{"formula": "tetragonal Al2CS", "sg": "P-4m2", "xc": "DFT (r2SCAN)", "hole effective mass including the polaron correction [m0]": 0.87}